Computed values

ωB97M-V without VV10//ωB97X-D3(BJ) run on gaseous Al(allyl), name: (allyl)aluminium (remark: not checked against measurements) finished: static isotropic electronic polarizability α_iso = 11.8 Å3